Simulation summary

Crystal	Symmetry	Case	Functional	Result
orthorhombic YIrZn	Cmcm, no. 63	neutral zinc on the iridium site, 36-atom cell	HSE12s	density of states within about 0.4 eV of the Fermi level 0.400 states/eV per atom
monoclinic La6Bi3SbTe2	C2/m, no. 12	neutral missing tellurium atom, 36-atom cell	hybrid DFT (HSE06)	density of states within about 0.4 eV of the Fermi level 0.343 states/eV per atom
orthorhombic Ba2AgAu4Sb3	C222, no. 21	substitutional magnesium impurity at the gold site (site 3 of 3), 1 in 12	DFT (PBEsol)	density of states within about 0.4 eV of the Fermi level 0.335 states/eV per atom
HfRe3S4Te4	R3m	-	DFT (r2SCAN)	density of states within about 0.4 eV of the Fermi level 0.429 states/eV per atom
tetragonal ordered Mg0.5Zn1.5LaAl2	P-4m2, no. 115	-	HSE12s	density of states within about 0.4 eV of the Fermi level 0.274 states/eV per atom
tetragonal Hf3Si2	P4/mbm, no. 127	substitutional cadmium impurity at the hafnium site (6-fold site), 1 in 18	DFT (r2SCAN)	density of states within about 0.4 eV of the Fermi level 0.535 states/eV per atom
Ti2RhPtGa2	P-6m2	Nb substituting for Ti, 25% Nb	DFT (r2SCAN)	density of states within about 0.4 eV of the Fermi level 0.542 states/eV per atom
tetragonal Au5AgGa2	I4/mcm, no. 140	substitutional copper impurity at the silver site, 1 in 4	r2SCAN+D3(BJ)-ATM	density of states within about 0.4 eV of the Fermi level 0.236 states/eV per atom
Zr6RuInSi	P-6	-	DFT (r2SCAN)	density of states within about 0.4 eV of the Fermi level 1.020 states/eV per atom; shear modulus (Hill average) 48.70 GPa; Young's modulus (Hill average) 127.8 GPa; energy of mixing from Zr6RuSi2 and Zr6RuIn2 in the P-62m structure -9.760 meV/atom; Poisson's ratio (Hill average) 0.312; longitudinal speed of sound in a polycrystal 5.044 km/s
orthorhombic Y2Cu3GaGe4	C222, no. 21	substitutional lithium impurity at the copper site (4-fold site), 1 in 9	r2SCAN+SOC	density of states within about 0.4 eV of the Fermi level 0.196 states/eV per atom
tetragonal Mn2FeInN	P4/mmm, no. 123	neutral missing iron atom, 30-atom cell	r2SCAN+rVV10	density of states within about 0.4 eV of the Fermi level 0.544 states/eV per atom; spin polarisation near the Fermi level -38.66 %; net spin moment of the cell 51.73 μB; largest spin moment on one atom 3.353 μB
orthorhombic Nb3WMo2	Imma, no. 74	-	DFT (PBEsol)	density of states within about 0.4 eV of the Fermi level 0.664 states/eV per atom; shear modulus (Hill average) 87.82 GPa; Young's modulus (Hill average) 234.7 GPa; Poisson's ratio (Hill average) 0.336; longitudinal speed of sound in a polycrystal 5.668 km/s; transverse speed of sound in a polycrystal 2.816 km/s
TiHf2NbO8	P1	neutral Hf vacancy (site 2 of 2), 36-atom cell	DFT (r2SCAN)	density of states within about 0.4 eV of the Fermi level 0.003 states/eV per atom; net spin moment of the cell 1 μB; largest spin moment on one atom 0.545 μB
tetragonal TiW7	P4/mmm, no. 123	substitutional vanadium impurity at the titanium site, 1 in 4	HISS	density of states within about 0.4 eV of the Fermi level 0.303 states/eV per atom
monoclinic CrZn4Ir4	Cm, no. 8	-	optB86b-vdW	density of states within about 0.4 eV of the Fermi level 0.745 states/eV per atom; spin polarisation near the Fermi level 36.46 %; largest spin moment on one atom 1.828 μB
Sr2Pt4NiSi3	P-4m2	neutral Si vacancy (5-fold site), 30-atom cell	OFR2	density of states within about 0.4 eV of the Fermi level 0.651 states/eV per atom